AgHgVO₄ [Fdd2], gap: HSE06, wavelength: 355, thickness: 500 / r2SCAN with independent particles and HSE06's gap, where absorption reaches 1 per μm / photon energy at which the absorption coefficient reaches 1 μm⁻¹ 2.99 eV
tungsten dinitride (WN₂) [P6₄22], gap: own, wavelength: 1000, thickness: 500 / r2SCAN with independent particles and r2SCANh's gap, where absorption reaches 1 per μm (remark: by direct transitions alone, 0.25 eV above the indirect gap) / photon energy at which the absorption coefficient reaches 1 μm⁻¹ 1.90 eV
Ba₂Sr₂Ni₈V₈O₃₁F [P1], gap: own, wavelength: 800, thickness: 500 / r2SCAN+U with independent particles and r2SCAN+U's gap, where absorption reaches 1 per μm / photon energy at which the absorption coefficient reaches 1 μm⁻¹ 1.50 eV
Rb₂GdScO₄ [P2/m], gap: HSE06, wavelength: 589, thickness: 500 / r2SCAN+rVV10 with independent particles and HSE06's gap, where absorption reaches 1 per μm (remark: by direct transitions alone, 0.26 eV above the indirect gap) / photon energy at which the absorption coefficient reaches 1 μm⁻¹ 4.95 eV
Be9Zn3As4Te6 [C222], gap: HSE06, wavelength: 589, thickness: 500 / r2SCAN with independent particles and HSE06's gap, where absorption reaches 1 per μm (remark: 0.56 eV above the gap) / photon energy at which the absorption coefficient reaches 1 μm⁻¹ 2.00 eV
orthorhombic CaGe₂O₅, gap: HSE06, wavelength: 589, thickness: 500 / r2SCAN with independent particles and HSE06's gap, where absorption reaches 1 per μm / photon energy at which the absorption coefficient reaches 1 μm⁻¹ 5.07 eV